derived from HSE06 and from r²SCAN's bands fitted to HSE06's (with spin-orbit coupling) run on Li4MgSeS2 [R-3m], temperature: 300, bands: hse06, carriers: holes, doping: 19 finished: theoretical energy gap including spin-orbit interaction = 4.06 eV